First-principles data

## Ga<sub>3</sub>PdPt<sub>4</sub>Sr<sub>2</sub> in P-4m2, neutral platinum vacancy (site 1 of 3), 30-atom host supercell
DFT-r2SCAN results
D(E) averaged from about 0.4 eV below to about 0.4 eV above E<sub>F</sub>: 0.429 states/eV per atom